DFT results

Calculations on an extra K atom in porous organosilicate glass (SiCOH) with two methyl groups to three Si (charge 0, mean over cells' lowest sites) with r²SCAN (remark: not checked against measurements; the glass is a bond-switching model; charge or spin leaves the guest in some cells) yield a formation energy with μ_K = E(bulk K) of 0.45 eV and a dissolution energy with respect to a free K atom of -0.40 eV. With r²SCAN, we obtain for Cu migration by the interstitial mechanism in rutile SnO2 (P42/mnm) (path: the lowest for long-range travel along one line, charge +1) (remark: not checked against measurements) a lowest principal value of the migration dipole tensor, P_saddle − ⟨P_ground⟩ with the ground state averaged over its orientations (positive when it dilates the lattice) of -1.9 eV, a middle principal value of the elastic dipole difference between the transition state and the orientational average of the ground state, positive for expansion of -1.9 eV and a maximum eigenvalue of the elastic dipole difference P_saddle − ⟨P_gs⟩, with ⟨ ⟩ the average over orientations (positive = expansive) of -1.4 eV. With transition-state theory on HSE06-D3(BJ)//r2SCAN+rVV10, we obtain for the reaction AcOH → C2H4O2* (in which the surface's Si-Si bond parts; AcOH = acetic acid) on H/Si(100)-(2×1) at one H per dimer atom (1.18 nm² surface unit cell, gas-phase pressure of 10 Pa) (remark: r2SCAN+rVV10 missed its lab check on sticking probabilities; with estimated vibrations) a log k (base 10, k in s⁻¹) for the surface reaction from the adsorbed state at 250 °C of -3.0. Calculations on an O atom (neighbours Ga at 1.84 Å (which has 4 O), Ga at 1.87 Å (5 O), Ga at 1.96 Å (3 O); 2.93 Å from the defect) at an O vacancy holding one H (charge 0; as H on metal; the missing O was bonded to 3 Ga; nearest metals Ga at 1.8 Å, Ga at 2.0 Å, Ga at 2.1 Å, Ga at 3.2 Å and Ga at 3.4 Å) in Ga-Zn-O in the amorphous phase (Ga:Zn at. ratio 5:1) with HSE06 on r2SCAN geometries (remark: not checked against measurements; a learned potential made the glass; it may ionize in a larger cell; this form is never the stable one in HSE06) yield a ¹⁷O Fermi contact term of -140 MHz, a ¹⁷O hyperfine tensor eigenvalue closest to zero of -132 MHz, a principal value of A(¹⁷O) with the second-largest magnitude of -133 MHz and a principal ¹⁷O hyperfine coupling constant of largest magnitude of -155 MHz. With B2GP-PLYP-D3(BJ)//ωB97X-D3(BJ), we obtain for the reaction ZnCl2(CO)(g) + e⁻ → ZnCl(CO)⁺(g) + Cl(g) + 2e⁻ (remark: not checked against measurements) a reaction threshold energy from thermochemistry at 0 K of 11.50 eV. With transition-state theory on rev-vdW-DF2//r2SCAN+rVV10, we obtain for H2 adsorbed on TiN(111), with a full layer of O in the places of the next N, and H on one O in three, carrying the product of Mo(CO)6 → Mo(CO)5* + CO (0.93 nm² supercell) (remark: not checked against measurements; the precursor's own reaction is doubtful) a log10 of the first-order rate constant for molecular desorption in s⁻¹ at 350 °C of 13.1 and a log10 of the first-order rate constant for molecular desorption in s⁻¹ at 450 °C of 13.1. Calculations on an O atom (bonded to 1 In and 3 Zn; 3.80 Å from the defect) at interstitial H (charge -1; as a hydroxyl; nearest metals Zn at 2.4 Å, Ga at 2.4 Å, Zn at 2.7 Å, In at 3.1 Å and In at 3.3 Å) in glassy InGaZnO4 with r²SCAN (remark: such values missed their lab check; a learned potential made the glass; metals trap two of the electrons, and in HSE06 such forms are almost never as stable as charge +1; includes a lasting rearrangement of the glass) yield a nuclear quadrupole coupling constant C_Q of ¹⁷O of 2.90 MHz and a η (EFG) of 0.53. Calculations on a Zn atom (bonded to 5 O; 3.73 Å from the defect) at an O vacancy holding one H (charge -1; as H on metal; the missing O was bonded to 2 Ga and 1 Zn; nearest metals Ga at 1.8 Å, Zn at 1.9 Å, Ga at 2.7 Å, Ga at 3.1 Å and Ga at 3.4 Å) in amorphous In-Ga-Zn oxide (In:Ga:Zn = 1:1:4) with HSE06 on r2SCAN geometries (remark: such values missed their lab check; a learned potential made the glass; it may ionize in a larger cell; metals trap two of the electrons, and in HSE06 such forms are almost never as stable as charge +1) yield a C_Q (e²qQ/h) of ⁶⁷Zn of 14.5 MHz. Calculations on the reaction C2F3O2* → CF3* + CO2 at a full inhibitor layer of CF3COOH (bound by CF3COOH → C2O2F3* + ½ H2; 6.1 per nm²) on clean Cu(111) surface (1.48 nm² supercell) with optB88-vdW//r2SCAN+rVV10 (remark: r2SCAN+rVV10 missed its lab check on layers' densities and losses; other bonds change too) yield an activation barrier of 2.71 eV and a reaction energy to the separated products of 1.00 eV. Calculations on the reaction [C2H3O2]* + MoCl5 → Cl* + [C2H3O2]MoCl4* at a full inhibitor layer of acetic acid (bound by AcOH + OH* → C2H3O2* + H2O; 5.7 per nm²) on native oxide of Co metal (wurtzite CoO(0001) model, 5.7 bridging OH groups per nm²) (1.40 nm² surface unit cell, gas-phase pressure of 10 Pa) with transition-state theory on r2SCAN+rVV10 (remark: not checked against measurements; from a constrained structure, not a true saddle; its electronic state is in doubt; the adsorbed precursor is ionized, so this holds only at about one per cell; with estimated vibrations) yield an Arrhenius activation energy at 400 °C, relative to the adsorbed state of 0.31 eV, a log10 of the prefactor of the reaction from the adsorbed state in s⁻¹ at 400 °C of 12.2, a log k (base 10, k in s⁻¹) for the surface reaction from the adsorbed state at 400 °C of 9.9 and a log10(forward TOF / s⁻¹) at 400 °C, without the back reaction of 3.4. With DD-PBE0 on HSE06 geometries, we obtain for an Al atom occupying a Si lattice site (Al_Si) in sinoite (disilicon dinitride oxide) (charge +1, spin 1, about C1 symmetry, nucleus: Si with 1 O at 1.61 Å and 3 N at 1.70 to 1.76 Å, 1.76 Å from the atom with the most spin) an integrated spin magnetization in the atom's Voronoi volume of -0.006 electrons. With RPBE-D3//r2SCAN+rVV10, we obtain for CHF3 adsorbed on an α-cristobalite SiO2(101) slab carrying 4.9 Si-CH3 per nm² (molecularly adsorbed at 0.61 per nm²) (remark: not checked against measurements) a binding energy to the surface (negative if bound) of -0.24 eV.